DFT results

## N_O near the a-SiO2/a-InGaZnO4 interface, 1.3 Å into the amorphous InGaZnO4 from interface 1, at a site bonded to 1 Ga + 2 In
TASK results
remark: one site in one model; a metastable level in HSE06; the glass itself may hold the carrier; includes a wider rearrangement of the stack; a lower state of another sort isn't counted; not converged with the cell's size; an unsure charge correction; the same calculation in HSE06 missed its lab check
Fermi level above the amorphous InGaZnO4 VBM at which charge states +5 and +4 have equal formation energy: 0.84 eV